Simulation summary

| formula | space group | system | method | remark | result |
|---|---|---|---|---|---|
| wurtzite GaN | P63mc | Mg on Ga's site next to interstitial Be, charge +1, Cs symmetry | RPBE at r²SCAN's lattice | - | mean distance from Be to 3 N neighbours (for the defect's Be) 1.682 Å |
| rutile-structured TiO$_2$ with Sc-for-Ti and Cl-for-O substitutions (1 and 1, respectively, per 16-f.u. supercell) | - | most stable configuration found, fully relaxed cell, monoclinic Cm, parent rutile axes with a ≤ b, monodomain, constant strain, T = 0 K | r²SCAN+rVV10 with PBEsol's Born charges and ε∞ | this method missed its lab check; the rutile cell can't hold a distortion that may lower it; the cell is polar, so this may be a frozen ferroelectric's response; undoped rutile TiO2 comes out much too soft | mean static permittivity 119; static permittivity along a 106; static permittivity along b 106; static permittivity along c 144 |
| gaseous SnMe3(CH2Ph) | - | name: (benzyl)trimethyltin | G0W0@ωB97X-D3(BJ)//ωB97X-D3(BJ) | not checked against measurements | binding energy of occupied level 20 (counted from the highest, with levels of like energy grouped) 22.3 eV; binding energy of occupied level 21 (counted from the highest, with levels of like energy grouped) 23.3 eV; binding energy of occupied level 22 (counted from the highest, with levels of like energy grouped) 23.9 eV; binding energy of occupied level 23 (counted from the highest, with levels of like energy grouped) 26.2 eV |
| AlN | - | substitutional S impurity at the N site neighboring a substitutional C impurity at the N site, charge +1, spin 1/2, about Cs symmetry, nucleus: Al with 4 N at 1.88 to 1.90 Å, 4.76 Å from the atom with the most spin, mean of 2 alike | hybrid DFT (HSE06) | - | quadrupole coupling eQVzz/h of ²⁷Al 2.48 MHz; field-gradient asymmetry η 0.33; net spin on the atom (in its Voronoi cell) 0.004 electrons; net p spin on the atom (in its PAW sphere) 0.002 electrons; net d spin on the atom (in its PAW sphere) 0.001 electrons |
| ordered Hf$_{0.5}$Zr$_{0.5}$O$_2$ | Pc | H interstitial neighboring a substitutional C impurity at the O site, at an O site coordinated by 2 Hf and 1 Zr (mean distance 2.11 Å), magnetic moment 1 μB in charge state +2 and 0 μB in charge state +1, metastable configuration in charge state +1 | HISS | it has rearranged away from the named sites; one charge is never the lowest (negative U); the host also self-traps holes; such values missed their lab check | emission width at 0 K (hole capture at charge +1) 0.57 eV |
| Pt diffusion along the coincidence interface of Cu(111) with bcc Ta(110) | - | matched at 14:10 surface cells, rotated by 10.2°, Ta strained by 3.1% and -2.7% | DFT-PBEsol | the same calculation in r2SCAN missed its lab check; an idealized interface; may depend on the cell's width | activation energy including any defect formation (along [-101]) 1.85 eV; activation energy including any defect formation (along [1-21]) 1.85 eV; activation energy in the easiest direction minus the bulk's -0.58 eV; activation energy in the easiest direction minus the bulk's, plus the segregation energy -1.31 eV |
| cubic Y$_2$O$_3$ | Ia$\bar{3}$ | missing O atom neighboring a substitutional Ca impurity at the Y site, charge state -1, at the Y site with 6 O neighbors at 2.28 Å | DFT (r2SCAN) | leaves out electrons in basins with no nucleus | Bader charge of O (one atom 3.6 Å from the defect's centre) -1.49 e; Bader charge of Y (one atom 3.6 Å from the defect's centre) 2.19 e; Bader charge of O (one atom 3.7 Å from the defect's centre) -1.48 e; Bader charge of O (one atom 3.8 Å from the defect's centre) -1.49 e; Bader charge of Y (mean over 2 atoms 4.4 Å from the defect's centre) 2.19 e |
| Al | Fm$\bar{3}$m | vacancy-mediated Cd diffusion, substitutional on the Al site, paired with V_Al | DFT (r2SCAN) | this method missed its lab check on differences between solutes | activation energy of diffusion with equilibrium vacancies 1.34 eV; activation energy of diffusion at a fixed vacancy concentration 0.61 eV |
| the gas-phase protolysis SiF4 + (CH3)3CNH2 → SiF3NHC(CH3)3 + HF | - | - | transition-state theory with Eckart tunneling on CCSD(T)//ωB97X-D3(BJ) | the same calculation in ωB97M-V missed its lab check on rates | log10 of the rate constant in cm³ molecule⁻¹ s⁻¹ (100 °C, high-pressure limit) -29.4; log10 of the rate constant in cm³ molecule⁻¹ s⁻¹ (200 °C, high-pressure limit) -26.3; log10 of the rate constant in cm³ molecule⁻¹ s⁻¹ (300 °C, high-pressure limit) -24.2; log10 of the rate constant in cm³ molecule⁻¹ s⁻¹ (400 °C, high-pressure limit) -22.7 |
| wurtzite ZnO | P63mc | Ag on Zn's site next to a vacancy of Zn, net spin 1 μB at charge 0 and 0 μB at charge -1 | HISS + one-dimensional multiphonon theory with HSE06 coupling | a lower electronic state was found; from an extrapolated curve; such values missed their lab check badly, and real capture can be far faster | direct multiphonon capture cross-section at 300 K (hole capture at charge -1) 1e-14 cm² |
| indium zinc oxide (amorphous, 1 In per 5 Zn) | - | Zn atom (bonded to 4 O; 2.37 Å from the defect) at interstitial H (charge +1; as a hydroxyl; nearest metals Zn at 2.2 Å, Zn at 2.4 Å, Zn at 2.4 Å, Zn at 2.7 Å and In at 2.7 Å) | DFT (r2SCAN) | not checked against measurements; a learned potential made the glass; includes a lasting rearrangement of the glass; without the cell's charged background, about 0.2 eV higher per unit of positive charge; with the core hole its sign may differ | initial-state Zn 1s binding-energy shift (relative to its element's mean in the defect-free film) 0.08 eV; initial-state Zn 1s binding-energy shift (relative to the same atom without the defect) 0.40 eV |
| interstitial F at the Σ5 (310)[001] symmetric tilt grain boundary in rock-salt TiN | - | areal solute density 1/0.57 nm⁻² | RPBE | not checked against measurements | Rice-Wang change in the work of separation per solute atom (negative if embrittling) (solute at its most stable site on either fracture surface) -2.42 eV |